Computed values

When Heusler Ni2HfAl (Fm-3m) is calculated with r2SCAN, the N(E_F) with SOC is 0.66 per eV per atom and the cohesion energy calculated with SO coupling is 5.33 eV atom⁻¹.